Simulation summary

Calculations on a neutral missing palladium atom in ZrPtPdIn (F4̄3m, #216) (supercell of 32 atoms) with DFT (PBEsol) yield a DOS within ~0.4 eV of E_F of 0.593 states/eV per atom.
Calculations on the (11-20) surface of SrIn2P2 (R-3m) (4.1 Å film) with WC yield an ionization potential of 3.62 eV.
Calculations on the (110) surface of MgHgTe2 (I-42d) (6.8 Å film) with DFT (PBEsol) yield a surface energy per unit area of 0.28 J/m2.
With DFT (r2SCAN), we obtain for MgTi₂Nb (P4/mmm, #123) a formation energy per atom of 0.09 eV atom⁻¹.
With DFT (LDA), we obtain for the (110) surface of Cu3AsSe4 (Pmn21) (10.1 Å film) an E_vac − E_F of 5.45 eV.
With r2SCAN+rVV10, we obtain for BaNiGe2 (R-3m) an average volume per atom of 21.7 Å^3/atom.
Calculations on a neutral missing cadmium atom in Be₂CdZn₂Se₅ (R3m, #160) (supercell of 40 atoms) with DFT (r2SCAN) yield an average outward displacement of the defect's nearest neighbors of -0.256 angstrom and a max. displacement of host atoms of 0.308 angstrom.
Calculations on MgHg₂Te₃ (Imm2, #44) with DFT (r2SCAN) yield a direction-averaged hole mass m_h (harmonic mean) of 0.159 m0.